Calculated properties

BEEF-vdW gives Mo2HfSe4Te2 (Cm) an electronic density of states near the Fermi level (within about 0.2 eV) of 0.473 states/eV per atom.
SCAN gives Pd8Ta (I4/mmm) an electronic density of states near the Fermi level (within about 0.2 eV) of 0.749 states/eV per atom.
DFT (PBEsol) predicts that Rh3IrAl4 (P4/mmm) (+2% biaxial strain in the (110) plane) has an electronic density of states near the Fermi level (within about 0.2 eV) of 0.340 states/eV per atom, a strain energy per atom of 12.50 meV atom⁻¹ and an average in-plane stress (tensile positive) of 7.152 GPa.
DFT-LDA gives AlCu2Au (P4/mmm) an electronic density of states near the Fermi level (within about 0.2 eV) of 0.301 states/eV per atom and an average electron speed at the Fermi level of 10.52 10⁵ m/s.
BEEF-vdW predicts that TaTi4C5 (I4/m) (at the lattice parameters of Zr4TaC5) has an electronic density of states near the Fermi level (within about 0.2 eV) of 0.282 states/eV per atom.
PBEsol+D3 predicts that Sn4AlLi3La2 (P-4m2) has an electronic density of states near the Fermi level (within about 0.2 eV) of 0.144 states/eV per atom.
DFT (PBEsol) gives V3Hf2N5 (P-6m2) an electronic density of states near the Fermi level (within about 0.2 eV) of 0.396 states/eV per atom.
r2SCAN+D3(BJ) gives GaInSe3 (R3m) an electronic density of states near the Fermi level (within about 0.2 eV) of 0.171 states/eV per atom.
HSE06 hybrid DFT gives Zr6Y2SO (Fm-3m) an electronic density of states near the Fermi level (within about 0.2 eV) of 0.316 states/eV per atom.
mBEEF gives ZnFe4Ti (F-43m) (-0.8% (110) biaxial strain) (remark: doubtful) an electronic density of states near the Fermi level (within about 0.2 eV) of 0.504 states/eV per atom, a DOS spin polarization near EF of -13.02 % and a largest atomic spin magnetic moment of 1.961 μ_B.
WC predicts that MoN (Pnma) has an electronic density of states near the Fermi level (within about 0.2 eV) of 0.397 states/eV per atom.
HSE12s predicts that Sn3GaNi2Ca2 (Cm) (external pressure of 0.5 GPa) has an electronic density of states near the Fermi level (within about 0.2 eV) of 0.300 states/eV per atom.
r2SCAN meta-GGA predicts that Zr3Rh2PdAlIn2 (Amm2) (-1% biaxial strain in the (001) plane) has an electronic density of states near the Fermi level (within about 0.2 eV) of 0.479 states/eV per atom, a strain energy per atom of 2.411 meV atom⁻¹ and an average in-plane stress (tensile positive) of -2.066 GPa.
r2SCAN meta-GGA gives MgIrSrBa (R3m) (+1.2% (0001) biaxial strain) an electronic density of states near the Fermi level (within about 0.2 eV) of 0.744 states/eV per atom, a strain energy per atom of 2.482 meV atom⁻¹ and an average in-plane stress (tensile positive) of 0.905 GPa.
r2SCAN meta-GGA gives PtCa8 (Fm-3m) (remark: doubtful) an electronic density of states near the Fermi level (within about 0.2 eV) of 0.853 states/eV per atom.
HSE12 predicts that Al3Rh5 (Cmmm) (+1% (010) biaxial strain) has an electronic density of states near the Fermi level (within about 0.2 eV) of 0.287 states/eV per atom, a strain energy per atom of 3.373 meV atom⁻¹ and an average in-plane stress (tensile positive) of 3.904 GPa.
SCAN predicts that AlFe2S2 (I4/mmm) (at the lattice parameters of Fe2TlS2) has an electronic density of states near the Fermi level (within about 0.2 eV) of 0.352 states/eV per atom.
SCAN predicts that Pd6Cu2B (Fm-3m) (on the lattice of Pd6Ag2B) has an electronic density of states near the Fermi level (within about 0.2 eV) of 0.496 states/eV per atom.
HSE06 hybrid DFT predicts that IrBa2O4 (I4/mmm) (+0.8% (100) biaxial strain) has an electronic density of states near the Fermi level (within about 0.2 eV) of 0.352 states/eV per atom, a strain energy per atom of 0.176 meV atom⁻¹ and an average in-plane stress (tensile positive) of 0.027 GPa.
MS-PBEl gives hcp Ru (P63/mmc) (+0.8% biaxial strain in the (0001) plane) an electronic density of states near the Fermi level (within about 0.2 eV) of 0.762 states/eV per atom, an average electron speed at the Fermi level of 6.963 10⁵ m/s, a strain energy per atom of 3.599 meV atom⁻¹ and an average in-plane stress (tensile positive) of 5.528 GPa.
r2SCAN meta-GGA gives half-Heusler BiPtTb (at the lattice parameters of TbPtSb) an electronic density of states near the Fermi level (within about 0.2 eV) of 0.068 states/eV per atom, a DOS spin polarization near EF of -66.92 % and a largest atomic spin magnetic moment of 5.864 μ_B.
r2SCAN meta-GGA predicts that Nb2Ti2Ge3 (R-3m) (remark: doubtful: the average over energy may be far from the value at the Fermi level itself, and can even change the other way) has an electronic density of states near the Fermi level (within about 0.2 eV) of 0.348 states/eV per atom.
r2SCAN meta-GGA gives L12 Pd3La an electronic density of states near the Fermi level (within about 0.2 eV) of 0.232 states/eV per atom, an average electron speed at the Fermi level of 7.873 10⁵ m/s, a GH of 47.15 GPa, a Hill-averaged Young's modulus of 125.0 GPa, an elastic modulus C11 of 176.1 GPa and an elastic modulus C12 of 91.30 GPa.
MVS predicts that Sn2Y (Cmcm) (+2.4% (001) biaxial strain) has an electronic density of states near the Fermi level (within about 0.2 eV) of 0.414 states/eV per atom.